Simulation summary

- bare W(110), reaction Mo(MeCp)(CO)2(NO) → O* + C8H7MoNO2* (Mo(MeCp)(CO)2(NO) = dicarbonyl(methylcyclopentadienyl)(nitrosyl)molybdenum) at a full inhibitor layer of butanethiol (bound by BuSH → C4H9S* + ½ H2; 6.1 per nm²), 1.48 nm² cell, gas at 10 Pa: transition-state theory on r2SCAN+rVV10 (remark: not checked against measurements; a structure isn't fully relaxed; from a constrained structure, not a true saddle; the inhibitors move aside, over an unknown barrier; with estimated vibrations) Arrhenius activation energy at 250 °C, relative to the adsorbed state 4.58 eV, log10 of the prefactor of the reaction from the adsorbed state in s⁻¹ at 250 °C 8.9, log10(k/s⁻¹) from the adsorbed state at 250 °C -35.3, base-10 logarithm of the reactive sticking coefficient, 250 °C -50.2